We ran DD-r2SCAN + one-dimensional multiphonon theory with HSE06 coupling on Li_Ga-F_i in hexagonal gallium nitride (total magnetic moment 1 μB for q = 0 and 0 μB for q = -1) (remark: the same atoms are lower as another defect; from an extrapolated curve; such values missed their lab check badly, and real capture can be far faster) and found that its direct NMP hole capture cross section, 300 K, charge state -1 is 9.7e-15 cm².